First-principles data

Calculations on the reaction CH2C(N)N* → CH2CN* + N* on Ni/Si-terminated NiSi(111) with harmonic transition-state theory on optB88-vdW//rev-vdW-DF2 (remark: the same calculation in rev-vdW-DF2 missed its lab check on barriers) yield a log10 of the forward rate constant in s⁻¹ at 200 °C of 0.0, a log10 of the forward rate constant in s⁻¹ at 300 °C of 2.4, a log10 of the forward rate constant in s⁻¹ at 400 °C of 4.2 and a log10 of the reverse rate constant in s⁻¹ at 300 °C, per site at unit coverages of 1.6.